Calculated properties

* Ag5TeO6 (C2/m): r2SCAN meta-GGA O 2p orbital occupancy per atom 5.0, mean energy of the filled oxygen 2p states measured from the Fermi level -3.88 eV
* BaYCu2O5 (P4/mmm): r2SCAN meta-GGA Curie-Weiss temperature θ_CW -184 K